Simulation summary

## reaction Ru(CH2CHCH2)2(cod)* + O* → Ru(CH2CHCH2)(CH2CHCH)(cod)* + OH* on Ru(0001), cod: 1,5-cyclooctadiene
optB88-vdW//rev-vdW-DF2 results
remark: the same calculation in rev-vdW-DF2 missed its lab check; a lower path, on which other bonds change too, may exist
ΔE‡ from the separately adsorbed reactants: 1.35 eV

## reaction CCHCHCCCHO* + O* → CCHCHCCCO* + OH* on the Ir(211) surface
RPBE//rev-vdW-DF2 results
ΔE‡ from the separately adsorbed reactants: 1.74 eV

## the reaction Mo(C6H6)(CO)3* + O* → Mo(CO)3* + cyclo[CH(O)CHCHCHCHCH]* on Mo(110)
r2SCAN+rVV10//rev-vdW-DF2 results
remark: the same calculation in rev-vdW-DF2 missed its lab check; only an estimate, as no saddle converged
ΔE‡ from the separately adsorbed reactants: 3.52 eV

## reaction TiF4* + Si* → TiF3* + SiF* on Si-terminated C54-TiSi2(111)
r2SCAN+rVV10//rev-vdW-DF2 results
remark: the same calculation in rev-vdW-DF2 missed its lab check; the surface itself rearranges; the saddle is only one stage's, and another may be higher; DFT didn't follow the whole path
ΔE‡ from the separately adsorbed reactants: 0.44 eV

## reaction CH3CHC(O)CHCHCHC* + O* → CH2CHC(O)CHCHCHC* + OH* on the Rh(111) surface
RPBE//rev-vdW-DF2 results
remark: the barrier may be too low, as DFT didn't follow the whole path
ΔE‡ from the separately adsorbed reactants: 1.26 eV

## reaction CH2CC* + O* → CHCC* + OH* on the W(110) surface
r2SCAN+rVV10//rev-vdW-DF2 results
remark: the same calculation in rev-vdW-DF2 missed its lab check
ΔE‡ from the separately adsorbed reactants: 1.80 eV

## elementary step Al(CH3)2Cl* + TiF4* → Al(CH3)2ClF* + TiF3* on the Al-terminated (110) surface of γ-TiAl
rev-vdW-DF2 results
remark: this method missed its lab check; a much lower path may exist
ΔE‡ from the separately adsorbed reactants: 1.65 eV